First-principles data

According to HSE, V_O+N near the interface of the La-doped HfO2/SiO2 stack on Si(001) (0.2 Å into amorphous HfO2 from interface 2, the first SiO2/HfO2 interface) (remark: one site in one model; includes a wider rearrangement of the stack; a lower structure may be missing; not checked against measurements) has an E(products) − E(reactants) for passivation by atom exchange with molecular N2, with εF at silicon midgap of 0.92 eV and a passivation energy with NH3, releasing 3/2 H2 (negative if exothermic, Fermi level at Si midgap) of 2.04 eV.
At the r²SCAN level, V_O–N complex near the a-HfO2/a-Al2O3 interface (distance from interface 1 into the amorphous Al2O3: 0.1 Å) (remark: one site in one model; the defect moves or rebonds away from this site; a lower structure may be missing; includes a wider rearrangement of the stack; not checked against measurements) shows an E_reaction (passivation, N2 reservoir) at EF = E_midgap of amorphous HfO2, negative for exothermic of 1.04 eV and a passivation reaction energy with NH3 as source and 3/2 H2 as by-product, EF at mid-gap of amorphous HfO2 (negative if exothermic) of 2.03 eV.
At the HISS level, an As vacancy with added N near the interface of Al2O3 on Ga-terminated GaAs(001) (1.7 Å into the GaAs from interface 1, the upper cation-terminated (001) face of GaAs against Al2O3) (remark: one site in one model; the defect moves or rebonds away from this site; includes a wider rearrangement of the stack; a lower state of another sort isn't counted; not checked against measurements) shows a passivation reaction energy relative to N2 molecules, with the Fermi level at GaAs midgap (negative if exothermic) of -0.74 eV and a defect passivation reaction energy from NH3 evolving 3/2 H2, exothermic negative, EF at midgap of GaAs of 0.49 eV.
According to HISS, a near-interface V_O–N defect in the m-HfO2(001)/a-SiO2 stack (interface 2, 0.8 Å deep in the monoclinic HfO2) (remark: one site in one model; a lower state of another sort isn't counted; not checked against measurements) has a passivation reaction energy (negative if exothermic) exchanging atoms with N2 molecules (Fermi level at mid-gap of monoclinic HfO2) of 1.62 eV and a passivation reaction energy (negative if exothermic) from NH3, releasing 3/2 H2 (Fermi level at mid-gap of monoclinic HfO2) of 2.85 eV.